Calculated properties

With HSE06, we obtain for a nickel–indium defect pair (Ni_i–In_Si) in elemental silicon-I (charge 0, spin 1/2, about Cs symmetry, nucleus: Si with 4 Si at 2.33 to 2.36 Å, 4.47 Å from the atom with the most spin, mean of 2 alike) (remark: the isotropic part lacks core polarization) a ²⁹Si principal hyperfine coupling constant (smallest in magnitude) of -15.4 MHz, a middle principal silicon-29 HFC value by magnitude of -15.7 MHz and a ²⁹Si A-tensor eigenvalue of greatest magnitude of -24.7 MHz. With r2SCAN, we obtain for an In atom (bonded to 6 O at 2.13 to 2.35 Å) in amorphous oxide of In and Ga in the atomic ratio 3:1 (defect-free, melt-quenched sample 8) (remark: such values missed their lab check, which had only other elements; a learned potential made the glass) a ¹¹⁵In NMR quadrupolar coupling parameter C_Q of 144 MHz and an EFG asymmetry parameter η of 0.44. With r²SCAN with half a core hole, we obtain for an O atom (of a hydroxyl; neighbours Zn at 2.01 Å (which has 4 O), Zn at 2.02 Å (4 O), Zn at 2.04 Å (4 O); H at 0.979 Å; 0.98 Å from the defect) at interstitial H (charge +1; as a hydroxyl; nearest metals Zn at 2.5 Å, Zn at 2.5 Å, In at 2.7 Å, Zn at 2.7 Å and In at 3.0 Å) in amorphous oxide with a metal composition of In:Ga:Zn = 2:1:3 (1 eV line broadening, absolute energy scale set by the measured peak of ZnO) (remark: such values missed their lab check; a learned potential made the glass) an O K-edge absorption onset at a cross section of 0.25 Mb of 534.29 eV, an O K-edge XAS centroid (528–548 eV) of 540.14 eV, an E_peak (O K-edge XAS, peak 1 of 2) of 539.0 eV and an E_peak (O K-edge XAS, 2nd of 2 peaks) of 541.8 eV. Calculations on H2O adsorbed at Ru(0001) with 3.1 nm⁻² of pre-adsorbed Me-amd (1.59 nm² cell, Me-amd: N,N'-dimethylacetamidinate) with r²SCAN+rVV10//rev-vdW-DF2 (remark: the same calculation in rev-vdW-DF2 missed its lab check on clean surfaces; the clean surface's cell may differ in width) yield a change in adsorption energy relative to the clean surface (positive = weaker binding) of 0.18 eV.